First-principles data

When In_Si close to the interface of the a-SiO2/a-InGaZnO4 heterostructure, model no. 2 (interface 1, depth 0.3 Å into a-SiO2, 4 oxygen neighbors) is calculated with HSE06 (remark: one site in one model; this method missed its lab check), the (0/-1) charge transition level above the VBM of amorphous InGaZnO4 is 0.78 eV, the (0/-1) charge transition level below the CBM of amorphous InGaZnO4 is 1.84 eV, the (0/-1) charge transition level above the VBM of amorphous SiO2 is 2.24 eV and the (0/-1) charge transition level below the CBM of amorphous SiO2 is 5.24 eV. When an O vacancy with 2 N in place of 2 O beside it near the interface of amorphous Al2O3 on amorphous InGaZnO4 (2.4 Å into the amorphous InGaZnO4 from interface 1) is calculated with TASK (remark: one site in one model; a metastable level in HSE06; the glass itself may hold the carrier; involves a charge at which two N have bonded as N2 or its anion; a nearby site is lower; a lower state of another sort isn't counted; the defect moves or rebonds away from this site; includes a wider rearrangement of the stack; the same calculation in HSE06 missed its lab check), the (+2/+1) charge transition level above the VBM of amorphous InGaZnO4 is 2.05 eV. When Zn on Hf's site near the interface of amorphous HfO2 on amorphous InGaZnO4 (0.5 Å into the amorphous HfO2 from interface 2, at a site bonded to 8 O) is calculated with HSE06 (remark: one site in one model; includes a wider rearrangement of the stack; involves a charge at which the stack's own anions bond to each other; not converged with the cell's size; this method missed its lab check), the (+2/0) charge transition level above the VBM of amorphous InGaZnO4 is 1.42 eV, the (+2/0) charge transition level below the CBM of amorphous InGaZnO4 is 1.21 eV, the (+2/0) charge transition level above the VBM of amorphous HfO2 is 0.90 eV and the (+2/0) charge transition level below the CBM of amorphous HfO2 is 4.65 eV.